compound	symmetry	method	volume [Å³/atom]
ThCr2Si2-type SrCo2Si2	I4/mmm	SevenNet-0 (machine-learned potential)	16.7
Mn<sub>2</sub>NiPt<sub>9</sub>	No. 164	PBEsol	14.3